Relaxed structures from a DFT study of Be on Ge's site in Ge (Fd-3m)

They can include metastable forms and reference structures, such as a clean host or a free molecule. Learned potentials proposed many of the starting structures, and made any amorphous part.

A periodic cell (BeGe439, charge -2), relaxed in r2SCAN:
440
Lattice="-14.19 8.514 17.028 -8.514 -17.028 -14.19 5.676 -5.676 22.7039" pbc="T T T"
Ge -8.515 -17.028 -11.351
Ge -7.095 -15.609 -9.933
Ge -8.515 -14.19 -8.513
Ge -5.676 -11.347 -8.513
Ge -7.091 -18.454 -7.088
Ge -9.931 -15.613 -7.093
Ge -12.772 -12.771 -7.096
Ge -7.095 -12.77 -7.096
Ge -8.515 -17.035 -5.672
Ge -11.352 -14.192 -5.676
Ge -5.677 -14.192 -5.674
Ge -8.514 -11.351 -5.676
Ge -5.677 -8.506 -5.679
Ge -7.094 -15.616 -4.256
Ge -15.612 -12.772 -4.258
Ge -9.932 -12.773 -4.258
Ge -7.093 -9.93 -4.261
Ge -4.253 -7.087 -4.265
Ge -5.679 -17.04 -2.834
Ge -8.514 -14.194 -2.838
Ge -17.032 -11.351 -2.84
Ge -11.352 -11.353 -2.839
Ge -5.677 -11.351 -2.838
Ge -8.514 -8.512 -2.84
Ge -5.677 -5.672 -2.845
Ge -7.095 -18.47 -1.42
Ge -9.931 -15.616 -1.418
Ge -4.26 -15.616 -1.422
Ge -12.771 -12.773 -1.42
Ge -7.095 -12.774 -1.421
Ge -15.612 -9.934 -1.421
Ge -9.933 -9.933 -1.421
Ge -4.256 -9.933 -1.421
Ge -7.093 -7.093 -1.423
Ge -4.256 -4.255 -1.426
Ge -5.677 -19.897 -0.001
Ge -8.51 -17.041 -0.004
Ge -11.35 -14.194 -0.001
Ge -5.676 -14.194 0
Ge -14.191 -11.352 -0.001
Ge -8.513 -11.353 -0.001
Ge -2.838 -11.352 0.001
Ge -17.03 -8.513 -0.001
Ge -11.352 -8.514 -0.001
Ge -5.676 -8.513 -0.001
Ge -8.513 -5.675 -0.002
Ge -2.839 -5.674 -0.002
Ge -5.676 -2.837 -0.004
Ge -4.268 -18.461 1.408
Ge -7.096 -15.616 1.416
Ge -15.61 -12.772 1.419
Ge -9.933 -12.773 1.418
Ge -4.258 -12.774 1.418
Ge -18.45 -9.934 1.418
Ge -12.772 -9.933 1.418
Ge -7.095 -9.934 1.418
Ge -15.611 -7.094 1.418
Ge -9.933 -7.095 1.417
Ge -4.256 -7.095 1.418
Ge -7.094 -4.256 1.417
Ge -1.419 -4.258 1.419
Ge -4.257 -1.42 1.416
Ge -5.674 -17.035 2.835
Ge -14.189 -14.191 2.838
Ge -8.511 -14.194 2.837
Ge -2.837 -14.191 2.839
Ge -17.029 -11.351 2.839
Ge -11.351 -11.353 2.838
Ge -5.674 -11.352 2.839
Ge -19.868 -8.513 2.838
Ge -14.19 -8.513 2.838
Ge -8.513 -8.514 2.838
Ge -2.836 -8.512 2.841
Ge -11.352 -5.675 2.838
Ge -5.675 -5.675 2.839
Ge -8.514 -2.837 2.837
Ge -2.838 -2.838 2.839
Ge -4.268 -21.295 4.243
Ge -7.1 -18.454 4.249
Ge -9.933 -15.612 4.255
Ge -4.26 -15.612 4.254
Ge -12.772 -12.771 4.257
Ge -7.095 -12.773 4.256
Ge -15.61 -9.933 4.257
Ge -9.933 -9.934 4.257
Ge -4.256 -9.934 4.258
Ge -18.449 -7.094 4.256
Ge -12.772 -7.094 4.257
Ge -7.094 -7.096 4.257
Ge -1.417 -7.097 4.263
Ge -15.611 -4.254 4.257
Ge -9.933 -4.256 4.257
Ge -4.254 -4.259 4.26
Ge -7.095 -1.419 4.257
Ge -1.417 -1.422 4.26
Ge -4.257 1.418 4.257
Ge -5.675 -19.869 5.669
Ge -8.511 -17.031 5.673
Ge -2.837 -17.028 5.676
Ge -11.35 -14.192 5.676
Ge -5.673 -14.19 5.677
Ge -14.19 -11.353 5.678
Ge -8.512 -11.352 5.677
Ge -2.833 -11.348 5.681
Ge -17.029 -8.514 5.678
Ge -11.351 -8.514 5.677
Ge -5.672 -8.512 5.679
Ge -19.867 -5.674 5.677
Ge -14.191 -5.674 5.677
Ge -8.511 -5.675 5.677
Ge -2.834 -5.675 5.684
Ge -11.353 -2.836 5.676
Ge -5.674 -2.838 5.677
Ge -0.001 -2.841 5.684
Ge -8.516 0.001 5.675
Ge -2.838 -0.002 5.678
Ge -4.261 -18.449 7.091
Ge -12.773 -15.608 7.095
Ge -7.096 -15.61 7.093
Ge -15.611 -12.771 7.097
Ge -9.933 -12.771 7.095
Ge -4.256 -12.77 7.095
Ge -18.448 -9.934 7.097
Ge -12.771 -9.933 7.096
Ge -7.092 -9.933 7.095
Ge -1.418 -9.932 7.104
Ge -15.61 -7.094 7.096
Ge -9.931 -7.095 7.096
Ge -4.25 -7.1 7.102
Ge -18.448 -4.254 7.095
Ge -12.772 -4.255 7.096
Ge -7.091 -4.259 7.098
Ge -1.409 -4.268 7.108
Ge -15.612 -1.411 7.096
Ge -9.934 -1.418 7.096
Ge -4.253 -1.423 7.099
Ge -7.097 1.418 7.096
Ge -2.839 -19.865 8.513
Ge -5.675 -17.028 8.514
Ge -14.192 -14.193 8.518
Ge -8.513 -14.19 8.516
Ge -2.834 -14.185 8.518
Ge -17.032 -11.356 8.519
Ge -11.351 -11.352 8.516
Ge -5.67 -11.348 8.519
Ge -19.869 -8.516 8.518
Ge -14.191 -8.514 8.516
Ge -8.509 -8.513 8.516
Ge -2.821 -8.502 8.53
Ge -17.029 -5.675 8.515
Ge -11.351 -5.675 8.515
Ge -5.667 -5.675 8.518
Ge 0.002 -5.678 8.546
Ge -14.192 -2.834 8.513
Ge -8.512 -2.837 8.514
Ge -2.833 -2.842 8.519
Ge -11.356 0.004 8.511
Ge -5.675 -0.001 8.514
Ge -8.518 2.84 8.512
Ge -4.259 -21.286 9.931
Ge -7.097 -18.447 9.931
Ge -1.421 -18.445 9.932
Ge -9.936 -15.609 9.932
Ge -4.258 -15.607 9.931
Ge -12.774 -12.771 9.934
Ge -7.094 -12.77 9.932
Ge -1.419 -12.761 9.933
Ge -15.611 -9.934 9.934
Ge -9.931 -9.932 9.933
Ge -4.247 -9.932 9.933
Ge -18.447 -7.097 9.934
Ge -12.771 -7.095 9.933
Ge -7.087 -7.096 9.935
Ge -15.61 -4.255 9.933
Ge -9.931 -4.257 9.934
Ge -4.243 -4.268 9.943
Ge -18.446 -1.412 9.93
Ge -12.772 -1.416 9.933
Ge -7.092 -1.422 9.935
Ge -1.409 -1.433 9.943
Ge -9.936 1.42 9.933
Ge -4.255 1.415 9.935
Ge -1.379 -7.136 9.972
Ge 1.459 -4.297 9.972
Ge -14.194 0.006 11.348
Ge -11.357 2.843 11.348
Ge -5.676 -19.866 11.352
Ge -8.515 -17.028 11.352
Ge -2.837 -17.024 11.354
Ge -11.355 -14.191 11.355
Ge -5.673 -14.187 11.355
Ge 0.003 -14.177 11.356
Ge -14.194 -11.356 11.357
Ge -8.511 -11.35 11.355
Ge -2.822 -11.336 11.365
Ge -17.032 -8.518 11.357
Ge -11.351 -8.514 11.354
Ge -5.662 -8.51 11.356
Ge -14.191 -5.676 11.353
Ge -8.508 -5.676 11.353
Ge -2.805 -5.678 11.354
Ge 0.003 -2.87 11.354
Ge -17.03 -2.835 11.351
Ge -11.351 -2.836 11.351
Ge -5.667 -2.841 11.351
Ge -8.513 0 11.351
Ge -2.834 -0.008 11.351
Ge -5.676 2.837 11.351
Ge 0.12 -8.395 11.473
Ge -1.38 -9.893 12.73
Ge -4.257 -18.446 12.77
Ge -12.779 -15.607 12.772
Ge -7.096 -15.608 12.769
Ge -1.418 -15.602 12.769
Ge -15.62 -12.772 12.771
Ge -9.934 -12.77 12.77
Ge -4.251 -12.764 12.766
Ge -18.449 -9.943 12.772
Ge -12.773 -9.934 12.77
Ge -7.089 -9.93 12.769
Ge -15.61 -7.097 12.77
Ge -9.93 -7.095 12.77
Ge -4.234 -7.095 12.77
Be 1.418 -7.094 12.769
Ge -18.447 -4.257 12.77
Ge -12.771 -4.256 12.771
Ge -7.088 -4.259 12.772
Ge -1.378 -4.298 12.81
Ge -15.609 -1.416 12.769
Ge -9.932 -1.419 12.771
Ge -4.249 -1.427 12.775
Ge -12.773 1.421 12.769
Ge -7.095 1.418 12.772
Ge -9.937 4.257 12.77
Ge 0.121 -5.797 14.071
Ge -11.357 -17.028 14.19
Ge -5.676 -17.026 14.191
Ge -14.203 -14.194 14.194
Ge -8.514 -14.189 14.191
Ge -2.835 -14.182 14.191
Ge -17.043 -11.368 14.203
Ge -11.354 -11.353 14.192
Ge -5.669 -11.348 14.192
Ge 0.001 -11.32 14.189
Ge -14.192 -8.517 14.193
Ge -8.509 -8.514 14.191
Ge -2.806 -8.513 14.189
Ge -17.029 -5.678 14.191
Ge -11.35 -5.676 14.191
Ge -5.662 -5.68 14.187
Ge -2.821 -2.854 14.178
Ge -14.191 -2.837 14.19
Ge -8.51 -2.839 14.189
Ge -17.031 0.004 14.187
Ge -11.353 0.002 14.189
Ge -5.672 -0.003 14.187
Ge -14.194 2.843 14.186
Ge -8.515 2.839 14.189
Ge -11.356 5.68 14.187
Ge -9.937 -15.608 15.608
Ge -4.255 -15.606 15.606
Ge -12.779 -12.773 15.606
Ge -7.093 -12.768 15.606
Ge -1.41 -12.757 15.598
Ge -15.617 -9.94 15.603
Ge -9.933 -9.932 15.607
Ge -4.244 -9.923 15.598
Ge 1.457 -9.892 15.568
Ge -12.772 -7.096 15.607
Ge -7.089 -7.093 15.606
Ge -1.38 -7.055 15.568
Ge -15.61 -4.258 15.608
Ge -9.931 -4.256 15.609
Ge -4.247 -4.258 15.607
Ge 1.379 -4.297 15.568
Ge -12.771 -1.418 15.609
Ge -7.093 -1.42 15.609
Ge -1.418 -1.43 15.607
Ge -15.609 1.42 15.606
Ge -9.934 1.419 15.609
Ge -4.256 1.416 15.609
Ge -12.773 4.257 15.607
Ge -8.516 -17.028 17.027
Ge -11.357 -14.19 17.028
Ge -5.675 -14.188 17.028
Ge -14.197 -11.355 17.029
Ge -8.513 -11.352 17.028
Ge -2.834 -11.347 17.024
Ge -17.031 -8.521 17.029
Ge -11.352 -8.515 17.029
Ge -5.668 -8.515 17.025
Ge 0.001 -8.512 16.997
Ge -14.19 -5.677 17.029
Ge -8.51 -5.677 17.027
Ge -2.822 -5.688 17.013
Ge 2.837 -5.677 16.997
Ge 0.013 -2.854 17.013
Ge -11.351 -2.838 17.029
Ge -5.67 -2.842 17.025
Ge -14.19 0.002 17.029
Ge -8.513 -0.001 17.028
Ge -2.833 -0.005 17.024
Ge -11.353 2.839 17.029
Ge -14.192 5.678 17.026
Ge -12.78 -15.61 18.444
Ge -7.096 -15.609 18.445
Ge -15.624 -12.781 18.436
Ge -9.936 -12.771 18.444
Ge -4.254 -12.767 18.442
Ge -12.776 -9.935 18.443
Ge -7.093 -9.93 18.443
Ge -1.41 -9.923 18.433
Ge -15.613 -7.099 18.444
Ge -9.933 -7.094 18.446
Ge -4.251 -7.09 18.439
Ge 1.418 -7.095 18.423
Ge -12.772 -4.256 18.447
Ge -7.094 -4.256 18.446
Ge -1.419 -4.258 18.436
Ge -15.609 -1.419 18.448
Ge -9.934 -1.418 18.449
Ge -4.256 -1.42 18.445
Ge -12.772 1.419 18.449
Ge -7.096 1.419 18.448
Ge -9.934 4.257 18.448
Ge -12.772 7.094 18.447
Ge -14.198 -14.188 19.863
Ge -8.515 -14.19 19.865
Ge -17.032 -11.356 19.862
Ge -11.354 -11.352 19.866
Ge -5.675 -11.351 19.864
Ge -14.191 -8.515 19.866
Ge -8.513 -8.514 19.866
Ge -2.835 -8.515 19.859
Ge 2.834 -8.51 19.854
Ge -11.351 -5.675 19.868
Ge -5.673 -5.678 19.863
Ge 0.004 -5.68 19.854
Ge -14.188 -2.836 19.87
Ge -8.513 -2.838 19.868
Ge -2.834 -2.842 19.862
Ge -11.352 0.001 19.871
Ge -5.675 -0.002 19.867
Ge -14.19 2.839 19.87
Ge -8.515 2.837 19.87
Ge -11.354 5.675 19.869
Ge -12.776 -12.773 21.281
Ge -7.096 -12.77 21.282
Ge -15.615 -9.936 21.28
Ge -9.935 -9.932 21.283
Ge -4.255 -9.93 21.281
Ge -12.774 -7.094 21.284
Ge -7.096 -7.092 21.284
Ge -1.418 -7.093 21.277
Ge 4.254 -7.096 21.278
Ge -15.611 -4.257 21.286
Ge -9.936 -4.253 21.288
Ge -4.258 -4.255 21.283
Ge 1.416 -4.259 21.277
Ge -12.773 -1.417 21.291
Ge -7.098 -1.416 21.288
Ge -1.421 -1.42 21.282
Ge -9.936 1.421 21.292
Ge -12.77 4.255 21.291
Ge -14.192 -11.351 22.703
Ge -8.514 -11.351 22.703
Ge -11.352 -8.512 22.705
Ge -5.675 -8.513 22.703
Ge -14.188 -5.673 22.707
Ge -8.514 -5.674 22.706
Ge -2.837 -5.677 22.701
Ge 2.837 -5.676 22.7
Ge -11.351 -2.834 22.712
Ge -5.677 -2.839 22.705
Ge 0.001 -2.84 22.701
Ge -14.186 0.004 22.717
Ge -8.517 -0.001 22.712
Ge -2.839 -0.002 22.704
Ge -11.356 2.834 22.717
Ge -15.613 -12.773 24.119
Ge -12.774 -9.931 24.122
Ge -7.096 -9.931 24.122
Ge -15.612 -7.093 24.122
Ge -9.937 -7.091 24.125
Ge -4.258 -7.093 24.122
Ge -7.1 -4.252 24.126
Ge -1.421 -4.257 24.121
Ge -12.777 -4.25 24.129
Ge -9.944 -1.408 24.136
Ge -4.262 -1.417 24.125
Ge -12.772 1.419 24.145
Ge -7.103 1.424 24.13
Ge -9.935 4.256 24.133
Ge -11.353 -11.35 25.542
Ge -14.19 -8.51 25.543
Ge -8.515 -8.511 25.542
Ge -11.352 -5.668 25.546
Ge -5.678 -5.674 25.542
Ge 0 -5.676 25.541
Ge -8.519 -2.833 25.547
Ge -2.84 -2.838 25.542
Ge -5.684 -0.001 25.546
Ge -14.178 -2.822 25.558
Ge -11.354 0.002 25.574
Ge -8.529 2.826 25.558
Ge -11.364 5.66 25.558
Ge -12.774 -7.088 26.962
Ge -7.099 -7.091 26.963
Ge -4.262 -4.254 26.963
Ge -9.945 -4.242 26.971
Ge -12.812 -1.379 27
Ge -7.11 -1.408 26.97
Ge -1.423 -1.419 26.961
Ge -9.974 1.46 27
Ge -11.353 -8.508 28.381
Ge -8.518 -5.668 28.379
Ge -11.354 -2.806 28.382
Ge -5.684 -2.834 28.379
Ge -0.001 -2.838 28.38
Ge -8.546 0.002 28.382
Ge -11.471 2.719 28.501
Ge -12.772 -4.234 29.798
Ge -7.104 -4.249 29.803
Ge -9.976 -1.378 29.838
Ge -4.266 -1.417 29.8
Ge -7.12 1.419 29.798
Ge -9.974 4.217 29.758
Ge -11.473 0.121 31.099
Ge -11.356 -5.663 31.214
Ge -8.531 -2.821 31.205
Ge -5.69 0.004 31.214
Ge -8.546 2.837 31.217
Ge -9.936 -4.246 32.635
Ge -7.107 -1.417 32.635
Ge -9.975 1.38 32.596
Ge -11.365 -2.821 34.04
Ge -8.531 0.013 34.04
Ge -9.936 -1.417 35.464
Ge -7.104 1.415 35.467
Ge -8.518 2.84 36.887
